Calculations on Sn2K2Se5 (C2/c) with r²SCAN+rVV10 yield a hull distance of 0.0 meV atom⁻¹, an E_coh per atom of 3.34 eV atom⁻¹, a calculated density of 4.42 g/cm³ and a spin-orbit-corrected formation energy per atom of -0.862 eV atom⁻¹.